Computed values

LAK predicts that ordered InP0.375As0.625 in #6 (Pm atomic arrangement with 46% mixed pairs) (remark: doubtful: it includes the strain energy of another functional's geometry) has an energy relative to the Amm2 ordering with 42% unlike pairs of -0.455 meV/atom.